First-principles data

SiH2(NMe2)2 adsorbed on bare Rh(111), coverage 1.01 × 10¹⁴ cm⁻², molecular state by r2SCAN+rVV10 (remark: at best metastable, as a reacted form is lower in r2SCAN+rVV10) => d$_{min}$(H_ads-Rh_surf) 2.06 Å, largest C-H bond length change upon adsorption 0.035 Å, largest Si-N bond length change upon adsorption 0.019 Å, largest C-N bond length change upon adsorption -0.014 Å